Computed values

the triclinic Nb4Ru5Ir (001) surface [P-1, #2] (12.2 Å film) was studied in LDA, where its density of states within about 0.2 eV of the Fermi energy equals 0.885 states/eV per atom.
Li2BaSrSb2 [P-3m1] was studied in r²SCAN, where its hole effective mass (harmonic mean over directions) equals 0.236 mₑ.
tetragonal Fe3Pt2Ni [P4/mmm, #123] was studied in r²SCAN, where its density of states within about 0.2 eV of the Fermi energy equals 0.684 states/eV per atom, its spin polarization near E_F equals -59.36 % and its maximum spin magnetic moment on a single atom equals 3.246 Bohr magnetons.
The (10-10) surface of Sc2Pt3Sn [P-3m1] (8.0 Å film) was studied in HSE06, where its electron work function equals 4.01 eV.
Within PBEsol, tetragonal MgLa12In3 [P4/mmm, #123] is found to have an elastic modulus C33 of 61.38 GPa, an elastic modulus C44 of 26.30 GPa and a Voigt-Reuss-Hill Poisson ratio ν_VRH of 0.277.
Within MS-B86bl, the neutral point defect V(Si) in trigonal Ni6BSi2 [P31m, #157] (27-atom cell) is found to have a density of states within about 0.4 eV of the Fermi energy of 0.660 states/eV per atom.
Within PET-MAD-S 1.6 (machine-learned potential), the point defect F(N) in delta′-NbN [P63/mmc, #194] (1 in 18) is found to have an energy of substitution of 1.14 eV.
the monoclinic Cs2CaCd2S4 (010) surface [C2/m, #12] (8.4 Å film) was studied in MS1 (remark: doubtful: it includes the strain energy of another functional's geometry), where its surface energy γ equals 0.49 J/m².
Within vdW-DF3-opt2, a neutral Sc vacancy in Sc2Ga3AlN6 [P2/m] (24-atom cell) is found to have a computed widest band gap in the vicinity of the Fermi level of 0.414 eV and a computed HOMO-LUMO energy gap ΔE_HL of 0.000 eV.
Within r²SCAN, Bi substituting for Sc (next to 3 Se) in Sc7Co2Se2 [Imm2] (1 in 21) is found to have an energy of substitution of 0.76 eV.
Within PBEsol, P substituting for Te (next to 1 Cu and 2 Pd) in PdCuTe4 [P2/m] (1 in 32) (remark: doubtful: this method may have relaxed the cell to another structure than the given one) is found to have an energy of substitution of 0.72 eV.
Within HSE06, a neutral Mg vacancy (site 2 of 2) in Mg2SnSiN4 [P21] (32-atom cell) is found to have a computed widest band gap in the vicinity of the Fermi level of 1.547 eV, a computed HOMO-LUMO energy gap ΔE_HL of 1.234 eV, a total spin magnetic moment of the cell of 2 Bohr magnetons and a maximum spin magnetic moment on a single atom of 0.604 Bohr magnetons.